Within rev-vdW-DF2, CH4 adsorbed on CsCl-type RuSi(110) with Ru/Si termination (remark: this method missed its lab check) is found to have an adsorption energy (negative values indicate binding) of -0.13 eV.
EtNH2 adsorbed on Ru(0001), with a quarter layer of O in hcp hollows (2×2) (coverage 0.99 per nm², intact) was studied in rev-vdW-DF2 (remark: not checked against measurements), where its E_ads (negative for stable adsorption) equals -1.67 eV.
Within HSE06-D3//r2SCAN+rVV10, Pt(MeCp)Me3 adsorbed on β-Si3N4(0001) with 6.0 F and 6.0 NH per nm² (intact molecule, surface coverage 0.67 nm^-2) (remark: not checked against measurements) is found to have an E_ads (negative for stable adsorption) of -0.67 eV.
Within RPBE-D3//r2SCAN+rVV10, CHF3 precursor or reactant on an unpassivated β-Ga2O3(010) surface (intact molecule, surface coverage 0.73 nm^-2) (remark: not checked against measurements; the surface is metastable, as it has a lower form) is found to have an E_ads (negative for stable adsorption) of -0.27 eV.
Within HSE06-D3//r2SCAN+rVV10, Sb(NMe2)3 adsorbed on hydroxylated α-Al2O3(0001), with 15.3 bridging OH per nm² (intact molecule, surface coverage 0.73 nm^-2) (remark: not checked against measurements) is found to have an E_ads (negative for stable adsorption) of -1.02 eV.
SF6 on OH-terminated hexagonal La2O3(0001) with 10.0 OH per square nanometre (intact molecule, surface coverage 0.83 nm^-2) was studied in HSE06-D3//r2SCAN+rVV10 (remark: not checked against measurements; one of several forms of this termination; the surface is metastable, as it has a lower form; at best metastable, as a reacted form is lower in r2SCAN+rVV10), where its E_ads (negative for stable adsorption) equals -0.35 eV.
hexafluoroacetylacetone (enol) adsorbed on hydroxylated anatase TiO2(001), with 4.7 terminal OH per nm² (intact molecule, surface coverage 0.78 nm^-2) was studied in ωB97M-V//r2SCAN+rVV10 (remark: not checked against measurements; the real surface's reconstruction is left out), where its E_ads (negative for stable adsorption) equals -0.92 eV.
Within RPA+rSE@PBEsol//r2SCAN+rVV10, HfCl4 adsorbed on diamond(100)-(2×1), with one H on each dimer atom (coverage 0.99 per nm², intact) (remark: not checked against measurements) is found to have an E_ads (negative for stable adsorption) of -0.39 eV.
H2 on O-terminated TiN(111), with a full O layer occupying the next N layer's sites (intact molecule, surface coverage 1.08 nm^-2) was studied in rev-vdW-DF2 (remark: not checked against measurements; an idealized termination), where its E_ads (negative for stable adsorption) equals -0.05 eV.
adsorbed CH3 on the iridium (111) surface already bearing 1.9 methylcyclopentadienyl groups per square nanometer (cell cross-section 1.61 nm^2) was studied in optB88-vdW//rev-vdW-DF2 (remark: the same calculation in rev-vdW-DF2 missed its lab check on clean surfaces), where its adsorption energy (negative values indicate binding) equals -2.24 eV.
W(110) slab with adsorbed atomic I was studied in RPBE//rev-vdW-DF2 (remark: the same calculation in rev-vdW-DF2 missed its lab check), where its adsorption energy (negative values indicate binding) equals -3.01 eV and its formation energy relative to HI(g) and H2(g) equals -1.97 eV.
SiH3I on Si-terminated CoSi2(111) was studied in rev-vdW-DF2 (remark: this method missed its lab check), where its adsorption energy (negative values indicate binding) equals -0.39 eV and its formation energy taking SiH4(g), HI(g) and H2(g) as reference states equals -1.04 eV.
Within RPBE-D3//r2SCAN+rVV10, PH3 adsorbed on the hydroxylated bixbyite Y2O3 (111) surface (3.1 bridging OH nm⁻²) (intact molecule, surface coverage 0.52 nm^-2) (remark: not checked against measurements) is found to have an E_ads (negative for stable adsorption) of -0.43 eV.
adsorbed F atom on the bare (110) surface of GaAs (coverage of 0.74 × 10¹⁴ cm⁻²) was studied in rev-vdW-DF2//r2SCAN+rVV10 (remark: the same calculation in r2SCAN+rVV10 missed its lab check), where its E_ads (negative for stable adsorption) equals -3.89 eV and its adsorption energy with respect to 1/2 F2(g) equals -2.71 eV.
Within r2SCAN+rVV10, atomic Cl adsorbed on 4H-SiC(000-1), with one H on each top C atom (coverage of 1.02 × 10¹⁴ cm⁻²) (remark: not checked against measurements; the gap nearly closes, so it's sensitive to the cell and method) is found to have an E_ads (negative for stable adsorption) of -1.06 eV and an adsorption energy with respect to 1/2 Cl2(g) of 0.25 eV.
HCl adsorbed on low-cristobalite SiO2(101) with a surface Si–CH3 density of 4.9 nm⁻² (intact molecule, surface coverage 0.61 nm^-2) was studied in RPA@PBEsol//r2SCAN+rVV10 (remark: not checked against measurements), where its E_ads (negative for stable adsorption) equals -0.21 eV.